First-principles data

free-standing (010) slab of polar orthorhombic (Pca21) ZrO2 with 4 cation layers, c-axis polarization, substitution of 2 F for one O on both sides of the slab (2 per side, cell area 27 Å²)
functional: HSE06 on r2SCAN+rVV10 geometries
remark: not checked against measurements; it may have no barrier to the lower form; only metastable
surface energy (mean of both faces, relative to the crystal and free HF and H2O at 0 K): -0.98 J/m²
energy relative to the bulk monoclinic (P21/c) phase and free HF and H2O at 0 K: -348.7 meV per cation
energy change from the bare film (per O replaced by 2 F, taking up HF and giving off H2O, negative if favorable): -2.266 eV
magnitude of the difference between its faces' vacuum levels: 1.91 eV
change in ionisation energy from the bare film (from the bulk band edge, mean of both faces): 1.31 eV

gaseous MoCp(OMe)⁻, doublet, anion of: (cyclopentadienyl)(methoxo)molybdenum
functional: ωB97X-D3(BJ)
Hirshfeld charge on the Mo atom: 0.08 e
Hirshfeld charge on the cyclopentadienyl ligand: -0.69 e
Hirshfeld charge on the methoxo ligand: -0.38 e
Hirshfeld spin population on the Mo atom: 0.88
Hirshfeld spin population on the cyclopentadienyl ligand: 0.13
Hirshfeld spin population on the methoxo ligand: -0.01

reaction AsF5(g) + e⁻ → AsF4(g) + F⁻(g)
functional: B2GP-PLYP-D3(BJ)//ωB97X-D3(BJ)
remark: not checked against measurements
thermochemical threshold energy at 0 K: 0.92 eV

CH3CH2CH on N-terminated ε-TaN(10-11)
functional: optB88-vdW//rev-vdW-DF2
remark: the same calculation in rev-vdW-DF2 missed its lab check
formation energy (against CH4(g) and H2(g)): 1.02 eV

an isolated pair of neutral Ru and La atoms, lowest electronic state found, spin-unrestricted
functional: scalar-relativistic r2SCAN
expectation value of S² (0.35 Å apart): 0.75
expectation value of S² (0.4 Å apart): 0.75
expectation value of S² (0.45 Å apart): 0.75
expectation value of S² (0.5 Å apart): 0.75
expectation value of S² (0.6 Å apart): 8.81
expectation value of S² (0.7 Å apart): 1.76

gas-phase reaction Al(C2H5)3 + HCl → Al(C2H5)2Cl + C2H6
functional: r2SCAN-D4//ωB97X-D3(BJ)
remark: the same calculation in ωB97M-V missed its lab check on activation energies
activation enthalpy at 298 K (from separated reactants, singlet path): -26.8 kJ/mol

Si (No. 227), cleavage along a (111) plane decorated with Li interstitials, lithium sheet concentration 1.95/nm², equivalent to 1 in every 4 primitive planar cells, neutral supercell, split at an interlayer distance of 2.36 Å
functional: r2SCAN+rVV10 on r2SCAN geometries
remark: not checked against measurements; may depend on the slab's thickness; less certain, as the guest may lift the face's reconstruction
change in the relaxed work of separation per Li atom (its segregation energy from the crystal to the new surface, negative if it embrittles): -1.32 eV
relative change in the relaxed work of separation (from the pure crystal's): -12.5 %
relaxed work of separation (both faces together): 2.89 J/m²

HfO2/SiO2 on Si(001) (model 2), Si atom (bonded to 4 Si at 2.35 to 2.36 Å; 7.2 Å into the Si from the Si/SiO2 interface at the channel's lower face) in a stack
functional: HSE06 ΔSCF
remark: atoms' shifts narrowly missed their lab check; one small model of the interface; the frozen core made Si's shifts 12% too large in test molecules
core-level Si 2p binding-energy shift (relative to the mean line inside the Si): -0.01 eV

MoSi2 (No. 139), freestanding [100]-oriented nanowire, 1.06 nm in diameter,, 21-atom Mo7Si14 repeat unit
functional: RPBE on rescaled r2SCAN geometries
remark: not checked against measurements
excess energy over the bulk crystal (0 K): 0.701 eV/atom
excess energy per nominal surface area (0 K): 2.18 J/m²

atomic Cl adsorbed on Mo(110) precovered with 8.9 Cl per nm², 1.12 nm² cell
functional: optB88-vdW//rev-vdW-DF2
remark: the same calculation in rev-vdW-DF2 missed its lab check on clean surfaces
adsorption energy (negative if bound): -2.79 eV
change in adsorption energy from the clean surface (positive if weaker): 1.59 eV

AbA-BcB-CbC-stacked 3-layer MoSe2, site order: bottom to top, uppercase = anion
functional: rev-vdW-DF2 with spin-orbit coupling
remark: not checked against measurements
valence band maximum relative to the vacuum above (at Γ): -5.269 eV
share of the valence band maximum on layer 1 from the bottom: 18 %
share of the valence band maximum on layer 2 from the bottom: 60 %
share of the valence band maximum on layer 3 from the bottom: 21 %
conduction band minimum relative to the vacuum above (at 0.56 of the way from Γ to K): -4.279 eV
share of the conduction band minimum on layer 1 from the bottom: 32 %

amorphous InGaZnO_x (In/Ga/Zn molar ratio 1/3/6), O atom (bonded to 1 Ga and 2 Zn; 3.47 Å from the defect) at interstitial H (charge -1; as H on metal; nearest metals Ga at 1.6 Å, In at 2.4 Å, Zn at 2.9 Å, Ga at 2.9 Å and Ga at 3.0 Å)
functional: LAK on r2SCAN geometries
remark: such values missed their lab check; a learned potential made the glass; usually not the lowest form at this charge
quadrupole coupling C_Q of ¹⁷O: 4.46 MHz

Al(CH3)I2(ads) → Al(CH3)I(ads) + I(ads) on Al3Sc(111) with mixed Al/Sc termination
functional: optB88-vdW//rev-vdW-DF2
remark: the same calculation in rev-vdW-DF2 missed its lab check
activation barrier from the adsorbed reactant: 0.05 eV
energy of the transition state relative to the gas-phase reactant: -2.18 eV

amorphous InGaZnO4 (cooled at 3 K/ps), O atom (bonded to 1 In, 2 Ga and 1 Zn; 3.37 Å from the defect) at an O vacancy holding one H (charge -1; as H on metal; the missing O was bonded to 2 In and 1 Zn; nearest metals Zn at 1.4 Å, Ga at 1.5 Å, In at 2.4 Å, Zn at 2.9 Å and Zn at 3.5 Å)
functional: DFT-r2SCAN
remark: not checked against measurements; a learned potential made the glass; metals trap two of the electrons, and in HSE06 such forms are almost never as stable as charge +1; without the cell's charged background, about 0.2 eV higher per unit of positive charge; with the core hole its sign may differ
initial-state O 1s binding-energy shift (relative to its element's mean in the defect-free film): 0.38 eV
initial-state O 1s binding-energy shift (relative to the same atom without the defect): 0.09 eV

a-Si3N4 with 4.3 NH2/nm² and 4.3 NH/nm², reaction [C5H7O2]* + Ru(C6H6)(chd) → [C5H7O2]Ru(C6H6)* + chd (Ru(C6H6)(chd) = (benzene)(1,3-cyclohexadiene)ruthenium) at a full inhibitor layer of acetylacetone (enol) (bound by Hacac + NH2* → C5H7O2* + NH3; 3.4 per nm²), less one molecule per cell,, 10 Pa gas pressure, 1.16 nm² cell
functional: transition-state theory on HSE06-D3(BJ)//r2SCAN+rVV10
remark: not checked against measurements; from a constrained structure, not a true saddle; its edge-sharing tetrahedra may be unusually reactive; one patch of a glass that a learned potential made; the slab has a lower form; the true top may be higher; with estimated vibrations
log10 of the net rate per site in s⁻¹, ignoring competing reactions (150 °C): -28.2
log10 of the net rate per site in s⁻¹, ignoring competing reactions (250 °C): -22.9
log10 of the net rate per site in s⁻¹, ignoring competing reactions (350 °C): -19.4

bare NiAl(110), Br atom (in Br3Si; bonded to Si; one of 2 alike) of reacted SiBr4 (split into Br3Si (on Al and Ni) and Br (on Al and Ni)), coverage 1.08 per nm²
functional: PBEsol ΔSCF on r2SCAN+rVV10 geometries
remark: not checked against measurements; other products may be lower
core-level Br 3d5/2 binding-energy shift (relative to Br bonded to Si in gaseous SiBr4, after adding the adsorbate-free surface's work function): -2.47 eV

amorphous InGaZnO_x (In/Ga/Zn molar ratio 1/2/1), O atom (bonded to 1 Ga and 3 Zn; 3.46 Å from the defect) at an O vacancy (charge 0; the missing O was bonded to 1 In, 2 Ga and 1 Zn; nearest metals In at 1.4 Å, Ga at 1.8 Å, Zn at 2.5 Å, Ga at 2.5 Å and Ga at 3.5 Å)
functional: LAK on r2SCAN geometries
remark: such values missed their lab check; a learned potential made the glass
quadrupole coupling C_Q of ¹⁷O: -2.15 MHz

clean TiN (100) facet, reaction [C5H4N]* + Ru(tmm)(CO)3 → [C5H4N]Ru(tmm)(CO)2* + CO (Ru(tmm)(CO)3 = tricarbonyl(trimethylenemethane)ruthenium) at a full inhibitor layer of pyridine (bound by pyridine → C5H4N* + ½ H2; 4.5 per nm²), less one molecule per cell,, supercell area of 1.78 nm²
functional: rev-vdW-DF2//r2SCAN+rVV10
remark: not checked against measurements; from a constrained structure, not a true saddle
transition-state energy (relative to the separated reactants): 4.47 eV
activation barrier (from the adsorbed state): 4.86 eV

LiC6 (No. 191), cell and coordinates from the r²SCAN meta-GGA
functional: HSE06 + Boltzmann transport with a constant relaxation time
remark: the same calculation in r2SCAN missed its lab check on Hall coefficients for a constant mean free path; so anisotropic that a polycrystal's value can lie far from the mean
ordinary weak-field Hall coefficient at 295 K (negative if electron-like) (field along a): -2.69 ×10⁻¹⁰ m³/C
ordinary weak-field Hall coefficient at 295 K (negative if electron-like) (field along c): 0.449 ×10⁻¹⁰ m³/C
ordinary weak-field Hall coefficient at 295 K (negative if electron-like) (averaged over directions): -1.65 ×10⁻¹⁰ m³/C

Hacac adsorbed on Ir(211), Hacac: acetylacetone (enol)
functional: RPBE//rev-vdW-DF2
remark: the same calculation in rev-vdW-DF2 missed its lab check on binding energies
harmonic free energy of adsorption at 10 Pa (200 °C): 0.67 eV
harmonic free energy of adsorption at 10 Pa (300 °C): 0.97 eV
harmonic free energy of adsorption at 10 Pa (400 °C): 1.27 eV

originally adsorbate-free diamond(100) with rows of non-buckled dimers in 2×1 order, with 23.7 O nm⁻² added by adsorption, cell area 1.01 nm²
functional: HSE06//r2SCAN+rVV10
remark: a rebuilt layer, which a real surface needn't reach; r2SCAN+rVV10 missed its lab check on level shifts; r2SCAN+rVV10's magnetism here may be an artefact
highest occupied level of the slab (relative to vacuum): -10.12 eV
lowest unoccupied level of the slab (relative to vacuum): -6.73 eV

gas-phase dissociative electron attachment e⁻ + SiCl2(SMe) → SiCl(SMe)⁻ + Cl
functional: PBE0-D3(BJ)//ωB97X-D3(BJ)
remark: not checked against measurements
thermochemical threshold energy at 0 K: 1.97 eV

NH* → H* + N* on Si-terminated NiSi2(111)
functional: rev-vdW-DF2
remark: not checked against measurements
reaction energy (each species adsorbed separately): 0.71 eV

Ru (P63/mmc), in compression along [10-10], other stresses relaxed
functional: DFT-r2SCAN
Young's modulus (at small strain): 511 GPa